Computed values

At the r2SCAN+rVV10 level, Mg₂SnGeN₄ [#31] shows a ρ_calc of 4.85 g/cc, an energy relative to competing phases of 18 meV atom⁻¹ and a cohesive energy E_c of 4.45 eV per atom. According to r2SCAN+U, SrNi₂(AsO₄)₂ [#148] has a ρ_calc of 5.11 g/cc and an energy relative to competing phases of 5 meV atom⁻¹. According to r2SCAN meta-GGA, Pd8ZnSb2 [Immm] has a ρ_calc of 10.74 g/cc, an energy relative to competing phases of 18 meV atom⁻¹, a cohesive energy E_c of 3.99 eV per atom and a density of states at the Fermi level of 0.28 per eV per atom. At the r2SCAN+rVV10 level, ScInS₃ [#141] shows a ρ_calc of 3.68 g/cc, an energy relative to competing phases of 34 meV atom⁻¹ and a cohesive energy E_c of 4.68 eV per atom. According to r2SCAN0, Sr₂₃Ca₈AgO₃₂ [#123] has a ρ_calc of 4.78 g/cc and an energy relative to competing phases of 52 meV atom⁻¹. According to r2SCAN meta-GGA, V5GaC2 [P63/mmc] has a ρ_calc of 6.21 g/cc, an energy relative to competing phases of 82 meV atom⁻¹, a cohesive energy E_c of 5.62 eV per atom and a density of states at the Fermi level of 0.65 per eV per atom. According to r2SCAN+rVV10, Ba₂YAg₅S₆ [#12] has a ρ_calc of 5.69 g/cc, an energy relative to competing phases of -12 meV atom⁻¹ and a cohesive energy E_c of 4.33 eV per atom. According to r2SCAN meta-GGA, Lu₃PtAl₃Ge₂ [#189] has a ρ_calc of 9.35 g/cc, an energy relative to competing phases of -31 meV atom⁻¹, a cohesive energy E_c of 5.08 eV per atom and a density of states at the Fermi level of 0.38 per eV per atom.